Computed values

Formula	Symmetry	Case	Method	Remark	Result
Bi1 Cu4 Sn3	Pmm2, #25	antimony substitutional on tin (site 3 of 3), 16.7% Sb	DFT-HSE06	-	DOS near E_F (about ±0.4 eV) 0.305 states/eV per atom
Cu2Sb-type MnAlGe	P4/nmm	Sn substituting for Ge, 1 in 8	DFT-r2SCAN	-	DOS near E_F (about ±0.4 eV) 0.370 states/eV per atom; spin polarization P close to the Fermi level 24.72 %; M_tot per cell 19.23 Bohr magnetons; max. atomic spin moment m_s 2.765 Bohr magnetons
ScGe	Pnma	Pb substituting for Ge, 25% Pb	SCAN	-	DOS near E_F (about ±0.4 eV) 0.505 states/eV per atom
Ni2In2Bi	P3m1	-	MS-PBEl	-	DOS near E_F (about ±0.4 eV) 0.499 states/eV per atom
In1 Sn1	Pmmn, #59	-	WC	-	DOS near E_F (about ±0.4 eV) 0.476 states/eV per atom
Al1 Hf2 N1	R-3m, #166	-	HISS	-	DOS near E_F (about ±0.4 eV) 0.278 states/eV per atom
Cu3 Ni1 Sc4	P4/mmm, #123	neutral missing scandium atom (8-fold site), 32-atom cell	DFT-r2SCAN	-	DOS near E_F (about ±0.4 eV) 0.709 states/eV per atom
Ge4 Hf3 Sb4 Sc1	I4mm, #107	-	DFT-r2SCAN	doubtful	DOS near E_F (about ±0.4 eV) 0.373 states/eV per atom
Fe1 Pt1 Ti2	P4/mmm, #123	zirconium substitutional on titanium, 1 in 16	r²SCAN+SOC	-	DOS near E_F (about ±0.4 eV) 0.794 states/eV per atom
Ge1 Ni5 S2	I4/mmm, #139	bromine substitutional on sulfur, 1 in 8	r²SCAN+rVV10	doubtful: the cells may be in different spin or electronic states, so their differences needn't come from the stated change	DOS near E_F (about ±0.4 eV) 0.530 states/eV per atom; M_tot per cell 5.095 Bohr magnetons
Al1 Rh3	P4/mbm, #127	lead substitutional on aluminum, 1 in 8	DFT-r2SCAN	-	DOS near E_F (about ±0.4 eV) 0.806 states/eV per atom
Ga4 La3 Y1	P4/mmm, #123	neutral missing yttrium atom, 32-atom cell	DFT-PBEsol	-	DOS near E_F (about ±0.4 eV) 0.726 states/eV per atom
Ru2ZnO6	P42/mnm	Mo substituting for Ru, 1 in 8	DFT-r2SCAN	doubtful: the average over energy may be far from the value at the Fermi level itself, and can even change the other way	DOS near E_F (about ±0.4 eV) 0.519 states/eV per atom
Ag1 Cu4 Gd1	F-43m, #216	lithium substitutional on copper, 1 in 16	DFT-HSE06	-	DOS near E_F (about ±0.4 eV) 0.375 states/eV per atom; spin polarization P close to the Fermi level -14.64 %; M_tot per cell 29.77 Bohr magnetons; max. atomic spin moment m_s 7.160 Bohr magnetons
Ba4 Ca1 O12 Sn3	Im-3m, #229	-	DFT-PBEsol	-	DOS near E_F (about ±0.4 eV) 0.721 states/eV per atom
Ba2 P2 Sc1	C2/c, #15	arsenic substitutional on phosphorus, 1 in 12	MS0	-	DOS near E_F (about ±0.4 eV) 0.594 states/eV per atom
Hf2 S8 V1 Zr1	P2/m, #10	-	vdW-DF-cx	-	DOS near E_F (about ±0.4 eV) 0.301 states/eV per atom; spin polarization P close to the Fermi level 78.69 %; max. atomic spin moment m_s 1.186 Bohr magnetons
As2 P1 Te3 Y6	P-1, #2	-	MS-B86bl	-	DOS near E_F (about ±0.4 eV) 0.340 states/eV per atom
CaPd6As4	P-6m2	neutral As vacancy (6-fold site), 33-atom cell	DFT-PBEsol	-	DOS near E_F (about ±0.4 eV) 0.540 states/eV per atom
N3 Si1 Ti4	P6_3/mmc, #194	tin substitutional on silicon, 16.7% Sn	SOGGA	-	DOS near E_F (about ±0.4 eV) 0.451 states/eV per atom
Al6 Ni1 Ru3	Amm2, #38	neutral missing ruthenium atom (next to 9 Al, 4 Ni and 1 Ru), 30-atom cell	r²SCAN+SOC	-	DOS near E_F (about ±0.4 eV) 0.274 states/eV per atom
A15 Nb3Al	Pm-3n	Au substituting for Al, 1 in 8	DFT-HSE06	-	DOS near E_F (about ±0.4 eV) 0.915 states/eV per atom
Zr3PtNiAuZn3	P3	-	r²SCAN+SOC	-	DOS near E_F (about ±0.4 eV) 0.553 states/eV per atom
Rh	Fm-3m	Sc substituting for Rh, 1 in 27	rev-vdW-DF2	-	DOS near E_F (about ±0.4 eV) 1.357 states/eV per atom